DFT results

crystal  space group  case  functional  remark  result  expt.
rutile MgF2  -  phosphorus on the fluorine site  G0W0@r2SCAN + r2SCAN relaxation energies  an unsure finite-size correction; the host's gap may be too narrow; not converged with the cell's size; not checked against measurements  (4+/3+) transition level above the valence band 4.42 eV; (3+/2+) triple donor level above the valence band 5.16 eV; (2+/+) double donor level above the valence band 6.60 eV  -
zinc-blende Ge0.5Si0.5  -  interstitial fluorine atom  hybrid DFT (HSE06)  a lower state may be missing; this method missed its lab check  (+/-) transition level above the valence band 0.34 eV; (+/-) transition level below the conduction band 0.75 eV  -
α-Al2O3  R-3c  Os on Al's site, net spin 1 μB at charge -4 and 2 μB at charge -5, in a metastable form at charge -4  hybrid DFT (HSE06)  one charge is never the lowest (negative U); the same atoms are lower as another defect; an unsure charge correction  (4-/5-) transition level above the valence band 6.62 eV; (4-/5-) transition level below the conduction band 1.49 eV  -
α-GeSe  -  interstitial chromium atom  r2SCAN+rVV10 with HSE06 band edges  a lower state may be missing; less sure for a partly filled d or f shell  (2+/+) double donor level above the valence band 0.53 eV; (2+/+) double donor level below the conduction band 0.82 eV; (+/0) donor level above the valence band 0.98 eV; (+/0) donor level below the conduction band 0.38 eV  -
3C-SiC  -  lead on the carbon site  DD-RSH-CAM  spin-orbit coupling matters here, and is left out  (3+/2+) triple donor level above the valence band 0.52 eV; (3+/2+) triple donor level below the conduction band 1.93 eV; (2+/+) double donor level above the valence band 0.84 eV; (2+/+) double donor level below the conduction band 1.60 eV; (+/0) donor level above the valence band 1.28 eV; (+/0) donor level below the conduction band 1.17 eV  -
beta-Si3N4  No. 176  defect pair of an interstitial hydrogen atom and an interstitial oxygen atom, total spin moment of 1 μB in the -2 charge state and 0 μB in the -3 charge state, with a metastable structure in the -3 charge state  DFT (r2SCAN)  one charge is never the lowest (negative U); the pair isn't bound at some charges; one charge would lose its carrier to a band; this method missed its lab check  (2-/3-) triple acceptor level above the valence band 5.08 eV; (2-/3-) triple acceptor level below the conduction band -0.09 eV  -
zircon-type HfSiO4  -  hafnium monovacancy, N↑ − N↓ equivalent to 0 μB at q = 0 and 1 μB at q = -1  DD-r2SCAN  one charge is never the lowest (negative U)  (0/-) acceptor level above the valence band 2.39 eV; (0/-) acceptor level below the conduction band 6.20 eV  -
diamond cubic Si  No. 227  germanium–vacancy pair, total spin moment of 0 μB in the 0 charge state and 1 μB in the -1 charge state, with a metastable structure in the -1 charge state  DFT (r2SCAN)  the spin is unsure; this method missed its lab check  (0/-) acceptor level above the valence band 0.52 eV; (0/-) acceptor level below the conduction band 0.25 eV  -
wurtzite BeO  -  zinc on the beryllium site  G0W0@r2SCAN + r2SCAN relaxation energies  the host's gap may be too narrow; not converged with the cell's size; not checked against measurements  (0/2-) transition level above the valence band 9.65 eV  -
CuAu-ordered Ga0.5Al0.5As  No. 115  fluorine on the arsenic site, ordered alloy  r2SCAN with HSE06 band edges  -  (2+/0) transition level above the valence band 0.66 eV; (2+/0) transition level below the conduction band 1.18 eV; (0/2-) transition level above the valence band 1.48 eV; (0/2-) transition level below the conduction band 0.36 eV  -
Cl_Bi defect in a free-standing BiOCl monolayer  -  -  dielectric-dependent range-separated hybrid r2SCAN  such values missed their lab check  (2+/0) transition level above the valence band 1.23 eV; (2+/0) transition level below the conduction band 3.70 eV; vacuum-aligned ε(+2/0) -7.57 eV  -
quartz (SiO2)  No. 154  niobium on the silicon site, most favourable atomic arrangement for each defect charge  hybrid DFT (HSE06)  not checked against measurements  (+/0) donor level above the valence band 4.69 eV; pressure coefficient of ε(+1/0) − EV 25 meV/GPa; rate of change with pressure of EC − ET for the (+1/0) level 80 meV/GPa  -
monoclinic HfO2  -  nickel on the hafnium site, N↑ − N↓ equivalent to 2 μB at q = -2 and 1 μB at q = -3  HISS  this method missed its lab check  (2-/3-) triple acceptor level above the valence band 6.07 eV; (2-/3-) triple acceptor level below the conduction band 0.51 eV  -
substitutional C at the Se site in a freestanding 2H-WSe2 monolayer under a tensile biaxial strain of 2%  -  -  dielectric-dependent range-separated hybrid r2SCAN  such values missed their lab check  (0/-) acceptor level above the valence band 1.58 eV; (0/-) acceptor level below the conduction band 0.71 eV; vacuum-aligned ε(0/-1) -4.27 eV  -
indium gallium zinc oxide InGaZnO4  No. 10  defect pair of aluminum on the zinc site and nitrogen on the oxygen site, cation-ordered supercell, global-minimum configuration found per charge state  hybrid DFT (HSE06)  its two charges lie on unlike sites or axes; not checked against measurements  (+/0) donor level above the valence band 1.38 eV; pressure coefficient of ε(+1/0) − EV -25 meV/GPa; rate of change with pressure of EC − ET for the (+1/0) level 48 meV/GPa  -
tetragonal perovskite BaTiO3  -  molybdenum on the barium site  G0W0@r2SCAN + r2SCAN relaxation energies  the perfect host is probably unstable at 0 K; less sure for a partly filled d or f shell; a charge may not be stable; the host's gap is unsure; not converged with the cell's size; not checked against measurements  (4+/3+) transition level above the valence band 1.59 eV  -
ordered Hf0.5Zr0.5O2  No. 4  interstitial carbon atom, ordered alloy  DD-RSH-CAM  a lower state may be missing; a charge may not be stable; this method missed its lab check  (2+/+) double donor level above the valence band 4.09 eV; (2+/+) double donor level below the conduction band 2.65 eV; (+/0) donor level above the valence band 4.15 eV; (+/0) donor level below the conduction band 2.59 eV; (0/-) acceptor level above the valence band 4.24 eV; (0/-) acceptor level below the conduction band 2.50 eV  -
wurtzite AlN  No. 186  native nitrogen interstitial, most favourable atomic arrangement for each defect charge  DD-r2SCAN  not checked against measurements  (0/-) acceptor level above the valence band 3.22 eV; pressure coefficient of ε(0/-1) − EV -5 meV/GPa; rate of change with pressure of EC − ET for the (0/-1) level 48 meV/GPa  -
Re on Mo's site beside a vacancy of Se in free-standing monolayer 2H-MoSe2  -  -  dielectric-dependent range-separated hybrid r2SCAN  such values missed their lab check  (+/0) donor level above the valence band 0.76 eV; (+/0) donor level below the conduction band 1.68 eV; vacuum-aligned ε(+1/0) -5.23 eV; (0/-) acceptor level above the valence band 1.78 eV; (0/-) acceptor level below the conduction band 0.66 eV; vacuum-aligned ε(0/-1) -4.21 eV  -
cubic InP  No. 216  selenium on the phosphorus site  r2SCAN+rVV10 with HSE06 band edges + a hydrogenic model with r2SCAN's band mass  this method missed its lab check  (+/0) donor level above the valence band 1.41 eV; (+/0) donor level below the conduction band 0.01 eV  InP (F-43m): defect level below the conduction band = 7 meV, or 0.007 eV (for Se, donor)
free-standing monolayer 2H-MoS2 with a vacancy on the Mo site and an adjacent adsorbed H atom  -  -  rev-vdW-DF2  such values missed their lab check  (-/2-) double acceptor level above the valence band 2.02 eV; (-/2-) double acceptor level below the conduction band -0.29 eV; vacuum-aligned ε(-1/-2) -4.14 eV  -
monoclinic Ga2O3  -  beryllium on the gallium site, 4i site, CN = 4 (O), mean d = 1.85 Å  hybrid DFT (HSE06)  a charge may not be stable; the carriers may be the host's own; the host's gap may be too narrow; not checked against measurements  (2+/+) double donor level above the valence band 0.34 eV; (2+/+) double donor level below the conduction band 3.88 eV  -
one additional Ru atom in an amorphous borosilicate network with four B atoms per 15 Si atoms  -  most stable site in each amorphous cell, cell-averaged  DFT (r2SCAN)  not checked against measurements; the glass is a bond-switching model  (2+/+) double donor level above the valence band 1.11 eV; (+/0) donor level above the valence band 3.40 eV; (0/-) acceptor level above the valence band 4.31 eV  -
opposite-side Se divacancy in free-standing 1T-phase monolayer ZrSe2  -  -  rev-vdW-DF2  a shallow level, mostly set by the cell's size; depends on the cell's size; the same atoms are lower as another defect; its spin or shape changed in this method; such values missed their lab check  (+/0) donor level above the valence band 0.38 eV; (+/0) donor level below the conduction band 0.08 eV; vacuum-aligned ε(+1/0) -5.38 eV  -
Cu adsorbed on free-standing single-layer 2H-WS2  -  -  hybrid DFT (HSE06)  such values missed their lab check  (+/0) donor level above the valence band 1.57 eV; (+/0) donor level below the conduction band 0.79 eV; vacuum-aligned ε(+1/0) -4.54 eV; (0/-) acceptor level above the valence band 2.60 eV; (0/-) acceptor level below the conduction band -0.24 eV; vacuum-aligned ε(0/-1) -3.51 eV  -
Sn_S point defect in suspended monolayer 1T-HfS2  -  -  r2SCAN+rVV10  depends on the cell's size; a carrier spreads over the cell; the carrier is lower when delocalised; such values missed their lab check  (0/-) acceptor level above the valence band 1.96 eV; (0/-) acceptor level below the conduction band -0.33 eV; vacuum-aligned ε(0/-1) -4.75 eV  -
cuprite Cu2O  -  bismuth on the copper site  hybrid DFT (HSE06)  spin-orbit coupling matters here, and is left out; a charge may not be stable  (2+/+) double donor level above the valence band 0.13 eV; (2+/+) double donor level below the conduction band 1.90 eV; (0/-) acceptor level above the valence band 1.92 eV; (0/-) acceptor level below the conduction band 0.11 eV  -
bixbyite In2O3  -  defect pair of nitrogen on the oxygen site and an interstitial hydrogen atom, most favourable atomic arrangement for each defect charge  hybrid DFT (HSE06)  the pair may not be bound; not checked against measurements  (3+/0) transition level above the valence band 1.08 eV; pressure coefficient of ε(+3/0) − EV -22 meV/GPa; rate of change with pressure of EC − ET for the (+3/0) level 59 meV/GPa  -
wurtzite GaN  P63mc  Os on Ga's site, net spin 0 μB at charge +1 and 1 μB at charge 0  DFT (r2SCAN)  one charge would lose its carrier to a band; this method missed its lab check  (+/0) donor level above the valence band 2.37 eV; (+/0) donor level below the conduction band -0.01 eV  -
Se_ads on the S surface of free-standing monolayer 2H-MoSSe (Janus)  -  -  r2SCAN+rVV10  such values missed their lab check  (+/0) donor level above the valence band -0.25 eV; (+/0) donor level below the conduction band 1.92 eV; vacuum-aligned ε(+1/0) -6.13 eV  -
Bi_In defect in a free-standing InSe monolayer  -  -  r2SCAN+rVV10+SOC  such values missed their lab check  (0/-) acceptor level above the valence band 2.13 eV; (0/-) acceptor level below the conduction band -0.08 eV; vacuum-aligned ε(0/-1) -4.11 eV  -
Al_ad on free-standing ML h-BN  -  -  rev-vdW-DF2  such values missed their lab check  (+/0) donor level above the valence band 1.80 eV; vacuum-aligned ε(+1/0) -4.17 eV; (0/-) acceptor level above the valence band 4.43 eV; vacuum-aligned ε(0/-1) -1.54 eV  -